[DFT-PBE] BaSrTi2O6 (I4mm): ΔHf = -3.12 eV atom⁻¹
[DFT-PBE] VLaGe3 (P63/mmc): ΔHf = -0.57 eV atom⁻¹
[PET-OMat-S (machine-learned potential)] MoZrHf2N4 (P2/m): ΔHf = -1.44 eV atom⁻¹
[r2SCAN+rVV10] NiAs-type CoAs (remark: doubtful: it includes the strain energy of another functional's geometry): ΔHf = -0.21 eV atom⁻¹; vs experimental value: CoAs (Pnma): formation enthalpy = -40.6 kJ/mol (298.15 K)
[MACE-MPA-0 (machine-learned potential)] MgAg2C2O6 (R-3): ΔHf = -1.46 eV atom⁻¹
[PBE+D3(BJ)] ZrSeTe (R3m): ΔHf = -0.99 eV atom⁻¹
[RPBE] SnIn2Au9 (P-3m1) (remark: doubtful: it includes the strain energy of another functional's geometry): ΔHf = -0.04 eV atom⁻¹
[DFT (LDA)] rammelsbergite (NiAs2) (Pnnm): ΔHf = -0.25 eV atom⁻¹
[vdW-DF-cx] GaInSSe (P3m1) (remark: doubtful: it includes the strain energy of another functional's geometry): ΔHf = -0.62 eV atom⁻¹
[r2SCAN+rVV10] AlScO3 (Cm) (remark: doubtful: it includes the strain energy of another functional's geometry): ΔHf = -3.52 eV atom⁻¹
[DFT-r2SCAN] PbSrSn2O6 (P4/mmm): ΔHf = -2.00 eV atom⁻¹
[DFT-PBE] ScBAs2 (Amm2) (remark: doubtful: it includes the strain energy of another functional's geometry): ΔHf = -0.20 eV atom⁻¹
[MACE-MPA-0 (machine-learned potential)] Ga2Hg2Mn (Fmmm) (remark: not the ground state): ΔHf = 0.05 eV atom⁻¹
[DFT-r2SCAN] Zn2CuIrY4 (R-3m): ΔHf = -0.51 eV atom⁻¹
[SCAN] GaSb (P4/mmm) (remark: doubtful: it includes the strain energy of another functional's geometry): ΔHf = 0.17 eV atom⁻¹; vs experimental value: GaSb (ZnS type, F-43m): formation enthalpy = -41.7 kJ/mol (298 K)
[SevenNet-0 (machine-learned potential)] Ti3Pb2BaO9 (Cmmm): ΔHf = -2.59 eV atom⁻¹
[WC] Nb4KO5F (P4/mmm): ΔHf = -2.40 eV atom⁻¹
[MACE-MPA-0 (machine-learned potential)] AlCuCo2 (P-6m2): ΔHf = -0.02 eV atom⁻¹
[MACE-MPA-0 (machine-learned potential)] Pb3SnTe4 (Pm-3m): ΔHf = -0.40 eV atom⁻¹
[DFT-PBE] Li2I3 (R-3c): ΔHf = -1.03 eV atom⁻¹
[DFT-PBE] layered double perovskite Co2LaBaO6: ΔHf = -1.94 eV atom⁻¹
[rev-vdW-DF2] PbZnO2 (P4mm): ΔHf = -1.18 eV atom⁻¹
[SevenNet-0 (machine-learned potential)] Pd8Ge3Si (P-6m2): ΔHf = -0.48 eV atom⁻¹
[PW91] PtSn3S7Se (R3m) (remark: doubtful: it includes the strain energy of another functional's geometry): ΔHf = -0.42 eV atom⁻¹
[PET-MAD-S 1.6 (machine-learned potential)] Zn5Se4Te (I-4m2): ΔHf = -0.80 eV atom⁻¹
[r2SCAN+D3(BJ)] TlTaSe4 (P-6m2): ΔHf = -0.28 eV atom⁻¹
[DFT-PBE] HfSi5N8 (I-4) (remark: doubtful: it includes the strain energy of another functional's geometry): ΔHf = -0.88 eV atom⁻¹
[DFT-PBEsol] FeCo (R-3m): ΔHf = 0.08 eV atom⁻¹
[MACE-MPA-0 (machine-learned potential)] LiNa2KO2 (I4mm): ΔHf = -1.34 eV atom⁻¹
[DFT-PBE] HfTa2Mn2Ga6 (Pmmn): ΔHf = -0.23 eV atom⁻¹
[PET-MAD-S 1.6 (machine-learned potential)] Cs2LiLaCl6 (P4/mmm): ΔHf = -2.43 eV atom⁻¹
[DFT-r2SCAN] Co2NiNb (P4/mmm) (remark: doubtful: it includes the strain energy of another functional's geometry): ΔHf = -0.12 eV atom⁻¹